First-principles data

crystal, symmetry, case, theory, remark, result
SiC, "F-43m, No. 216", "non-dissociated screw dislocation, Burgers vector 1/2⟨110⟩, line along ⟨110⟩, lowest core structure found, dipole array with cores 15 Å apart", r2SCAN meta-GGA, "not checked against measurements; a split core, whose energy depends on the cell; the lowest core is split in two, so its energy depends on the cell", "dislocation core energy per unit length (core radius rc = b) 0.965 eV/Å; total dislocation energy per unit length, core plus elastic 1.943 eV/Å"
InN, "P63mc, No. 186", "threading screw dislocation (TSD), Burgers vector [0001], line along [0001], lowest core structure found, dipole array with cores 20 Å apart", r2SCAN meta-GGA, "not checked against measurements; the cell has little or no gap, so it may not be converged; a split core, whose energy depends on the cell", "dislocation core energy per unit length (core radius rc = b) 1.684 eV/Å; total dislocation energy per unit length, core plus elastic 2.264 eV/Å"
BAs, "F-43m, No. 216", "undissociated 60° dislocation, Burgers vector 1/2⟨110⟩, line along ⟨110⟩, glide plane (111), core structure: glide set, with a 5/7 ring and a single period, dipole array with cores 17 Å apart", r2SCAN meta-GGA, "not checked against measurements; the cell has little or no gap, so it may not be converged", "dislocation core energy per unit length (core radius rc = b), average of the As and B cores 0.545 eV/Å; total dislocation energy per unit length, core plus elastic, averaged over the As and B cores 1.764 eV/Å"